Computed values

We ran r2SCAN+rVV10 on the reaction HfCp(NMe2)3 → C11H22HfN3* + H* (by C-H scission; HfCp(NMe2)3 = (cyclopentadienyl)tris(dimethylamido)hafnium) at a full inhibitor layer of thiophene (bound by thiophene → C4H3S* + ½ H2; 4.7 per nm²), less one molecule per cell, on bare Cu(111) slab (1.48 nm² cell) and found that its Bader partial charge on the reacting Cu atom in the transition-state structure is 0.06 e, its Bader partial charge on the reacting C atom in the transition-state structure is 0.56 e and its Bader partial charge on the reacting H atom in the transition-state structure is -0.23 e.